{"formula": "Sc2AgGa(110)", "sg": "P4/mmm, No. 123", "case": "11.7 Å film", "xc": "PBEsol", "surface energy [J/m^2]": 1.35}
{"formula": "PbSiGe3O9", "sg": "P-6c2", "xc": "PBEsol", "remark": "doubtful", "hole effective mass m_h* harmonically averaged over directions [m0]": 3.290}
{"formula": "Fe2Ir3Zn(110)", "sg": "P4/mmm, No. 123", "case": "5.7 Å film", "xc": "PBEsol", "magnetic moment [μB/atom]": 0.86}
{"formula": "InSiO3(11-20)", "sg": "P-31m, No. 162", "case": "4.8 Å film", "xc": "r²SCAN", "CBM depth below vacuum [eV]": 4.48}
{"formula": "SrSO3(010)", "sg": "P21/m, No. 11", "case": "5.3 Å film", "xc": "r²SCAN", "⟨d_NN⟩ [Å]": 1.720, "slab thickness between the outermost nuclei [Å]": 4.844, "shortest interatomic distance d_min [Å]": 1.495}
{"formula": "LuAu3(100)", "sg": "Pmmn, No. 59", "case": "9.8 Å film", "xc": "HISS+SOC", "work function Φ [eV]": 4.37}
{"formula": "CrOCl", "case": "two-dimensional crystal", "xc": "PBEsol", "ionization potential [eV]": 5.53}
{"formula": "IrCo4Al5", "sg": "Cmmm, No. 65", "xc": "HSE06", "theoretical energy band gap [eV]": 0.00}
{"formula": "Mn3Fe4", "sg": "R3, No. 146", "case": "Pt replacing Fe (site 2 of 2), 1 in 20", "xc": "PBEsol", "remark": "doubtful", "largest local magnetic moment (spin contribution) [Bohr magnetons]": 2.189}
{"formula": "wurtz-stannite Cu2HgSiSe4", "case": "Fe replacing Hg, 1 in 4", "xc": "HSE06", "substitutional energy [eV]": -0.71}
{"formula": "TaCr2", "sg": "Fd-3m, No. 227", "case": "Mn replacing Ta, 1 in 8", "xc": "MS-B86bl", "substitutional energy [eV]": 0.70}
{"formula": "Sr3Lu4O9", "sg": "R3, No. 146", "case": "neutral Lu-on-Sr antisite defect (site 1 of 3), 32-atom cell, from the pure elements", "xc": "HSE06", "remark": "doubtful: it includes the strain energy of another functional's geometry", "formation enthalpy [eV]": 0.97}
{"formula": "CaZnSn", "sg": "F-43m, No. 216", "case": "Ga replacing Sn, 1 in 8", "xc": "vdW-DF2", "electronic density of states near the Fermi level (within about 0.4 eV) [states/eV per atom]": 0.194}
{"formula": "VAu3", "sg": "P63/mmc, No. 194", "xc": "r²SCAN", "remark": "not the ground state", "magnetic moment [μB/atom]": 0.75}
{"formula": "Ga3AlAs2Sb2", "sg": "C2, No. 5", "case": "neutral As vacancy (next to 2 Al and 2 Ga), 48-atom cell, from the pure elements", "xc": "SG4", "remark": "doubtful", "formation enthalpy [eV]": 2.74}
{"formula": "In3Ga9Al12Ge2As22", "sg": "Cm, No. 8", "case": "far pair", "xc": "r²SCAN", "remark": "doubtful: the reference from which the result counts may be unsound", "binding energy E_b of the defect pair (negative for attraction) [eV]": -0.617}
{"formula": "LaZnAsN", "sg": "R3m, No. 160", "xc": "PET-OMat-S (machine-learned potential)", "bulk modulus [GPa]": 66}
{"formula": "Ti3W3Al2(10-10)", "sg": "R32, No. 155", "case": "8.2 Å film", "xc": "EAM (force field)", "surface energy [J/m^2]": 1.50}
{"formula": "Fe2Co(10-10)", "sg": "P-3m1, No. 164", "case": "10.3 Å film", "xc": "PBEsol", "magnetic moment [μB/atom]": 2.33}
{"formula": "SrCo4Ge6", "case": "(001) surface slab, about 8 Å thick (on the ordered crystal's own axes)", "xc": "MGGAC", "ionization potential [eV]": 4.62}
{"formula": "NbRuGe", "sg": "P-6m2, No. 187", "case": "neutral Ru-on-Nb antisite defect, 36-atom cell, from the pure elements", "xc": "r2SCAN+D3(BJ)-ATM", "remark": "doubtful", "formation enthalpy [eV]": 1.11}
{"formula": "CaSn2Te3", "case": "(001) surface slab, about 13 Å thick ({110} on the underlying cubic axes), with S for the outermost Te", "xc": "HLE16", "CBM depth below vacuum [eV]": 4.73}
{"formula": "PtPd4Ni4", "sg": "I4/mmm, No. 139", "xc": "PET-OMat-S (machine-learned potential)", "E_f [eV/atom]": 0.00}
{"formula": "Ta2VMo3(101)", "sg": "P4/mmm, No. 123", "case": "9.0 Å film", "xc": "HSE06", "remark": "doubtful: it includes the strain energy of another functional's geometry", "surface energy [J/m^2]": 3.28}